{"compound": "NaHgCl2", "space_group": "P4/mmm", "method": "PBE", "density of states within about 0.2 eV of the Fermi level [states/eV per atom]": 0.262, "mean Fermi velocity [10⁵ m/s]": 6.403}
{"compound": "TiWCu2", "space_group": "P4mm", "method": "PBEsol", "density of states within about 0.2 eV of the Fermi level [states/eV per atom]": 1.089, "mean Fermi velocity [10⁵ m/s]": 2.276}
{"compound": "hcp Al", "space_group": "P63/mmc", "method": "r²SCAN", "density of states within about 0.2 eV of the Fermi level [states/eV per atom]": 0.383, "mean Fermi velocity [10⁵ m/s]": 15.27}
{"compound": "Ti2ZrMoC4", "space_group": "C2/m", "system": "+1.5% biaxial strain in the (001) plane", "method": "r²SCAN", "density of states within about 0.2 eV of the Fermi level [states/eV per atom]": 0.335, "energy relative to the unstrained cell [meV/atom]": 8.701, "mean in-plane stress, positive in tension [GPa]": 8.431}
{"compound": "ScNbC2", "space_group": "R-3m", "method": "r²SCAN", "density of states within about 0.2 eV of the Fermi level [states/eV per atom]": 0.138}
{"compound": "Pt3PdGeSi3", "space_group": "Pm", "system": "+2% uniaxial strain along [010]", "method": "AM05", "density of states within about 0.2 eV of the Fermi level [states/eV per atom]": 0.246}
{"compound": "TaMoRu3Co3", "space_group": "P4mm", "method": "r²SCAN", "density of states within about 0.2 eV of the Fermi level [states/eV per atom]": 0.777}
{"compound": "ordered Ba0.5Ca0.5FeO3", "space_group": "P4/mmm", "system": "AFM stacking of FM (001) layers", "method": "RPBE", "remark": "doubtful", "density of states within about 0.2 eV of the Fermi level [states/eV per atom]": 0.200}
{"compound": "LuNbSe4", "space_group": "P-6m2", "method": "TPSS", "density of states within about 0.2 eV of the Fermi level [states/eV per atom]": 1.056}
{"compound": "half-Heusler NiMnSb", "system": "+1.2% axial strain in the [001] direction", "method": "TPSS", "density of states within about 0.2 eV of the Fermi level [states/eV per atom]": 0.237, "mean Fermi velocity [10⁵ m/s]": 8.327, "spin polarisation near the Fermi level [%]": 94.80, "largest spin moment on one atom [μB]": 3.695, "experimental value": "unstrained NiMnSb (half-Heusler, F-43m): ordered moment = 3.85 μB (for Mn, spin moment only, XMCD sum rules)"}
{"compound": "TiCoIrAl", "space_group": "Pmmm", "system": "(010) in-plane biaxial strain of +2%, no out-of-plane cell relaxation", "method": "PBE", "density of states within about 0.2 eV of the Fermi level [states/eV per atom]": 0.537, "mean Fermi velocity [10⁵ m/s]": 3.666, "mean in-plane stress, positive in tension [GPa]": 8.432}
{"compound": "TiTa2Nb2N5", "space_group": "C2/m", "system": "(010) in-plane biaxial strain of +3%, no out-of-plane cell relaxation", "method": "r2SCAN+SOC", "density of states within about 0.2 eV of the Fermi level [states/eV per atom]": 0.355}
{"compound": "CsCl-type TaRu", "method": "rSCAN", "density of states within about 0.2 eV of the Fermi level [states/eV per atom]": 1.457, "mean Fermi velocity [10⁵ m/s]": 3.358}
{"compound": "ordered NiGe0.25Si0.75", "space_group": "R3", "system": "(0001) in-plane biaxial strain of +1.2%", "method": "LDA", "density of states within about 0.2 eV of the Fermi level [states/eV per atom]": 0.363}
{"compound": "Ti4MoAl3", "space_group": "Cm", "system": "(100) in-plane biaxial strain of -1%", "method": "PBE", "density of states within about 0.2 eV of the Fermi level [states/eV per atom]": 0.798}
{"compound": "ordered PdGe0.5Si0.5", "space_group": "P2_1/m", "method": "LAK", "density of states within about 0.2 eV of the Fermi level [states/eV per atom]": 0.259}
{"compound": "Ru7Pt", "space_group": "Im-3m", "method": "PBEsol", "remark": "doubtful", "density of states within about 0.2 eV of the Fermi level [states/eV per atom]": 1.884}
{"compound": "IrCu2", "space_group": "P-3m1", "method": "r²SCAN", "density of states within about 0.2 eV of the Fermi level [states/eV per atom]": 0.702, "mean Fermi velocity [10⁵ m/s]": 4.195}
{"compound": "hcp Mg", "space_group": "P63/mmc", "system": "-1.5% biaxial strain in the (10-10) plane", "method": "LDA", "density of states within about 0.2 eV of the Fermi level [states/eV per atom]": 0.398}
{"compound": "VHfTa2Si2", "space_group": "Amm2", "system": "under an applied pressure of 6 GPa", "method": "PBEsol", "density of states within about 0.2 eV of the Fermi level [states/eV per atom]": 0.676}
{"compound": "BaTi2NbO6", "space_group": "R32", "system": "under an applied pressure of 6 GPa", "method": "PBEsol", "density of states within about 0.2 eV of the Fermi level [states/eV per atom]": 0.807}
{"compound": "Cu2GaAl2", "space_group": "P3m1", "system": "under an applied pressure of 2 GPa", "method": "LDA (VWN)", "density of states within about 0.2 eV of the Fermi level [states/eV per atom]": 0.305}
{"compound": "KFe2BiAs", "space_group": "I4mm", "system": "(100) in-plane biaxial strain of +2.25%, no out-of-plane cell relaxation", "method": "r²SCAN", "density of states within about 0.2 eV of the Fermi level [states/eV per atom]": 0.555, "spin polarisation near the Fermi level [%]": -5.94, "largest spin moment on one atom [μB]": 2.325}
{"compound": "ordered In0.5Ga0.5P0.5Sb0.5", "space_group": "R3m", "system": "-1.6% axial strain in the [0001] direction", "method": "PBE+D3(BJ)", "density of states within about 0.2 eV of the Fermi level [states/eV per atom]": 0.144, "energy relative to the unstrained cell [meV/atom]": 1.831, "uniaxial stress, positive in tension [GPa]": -1.420}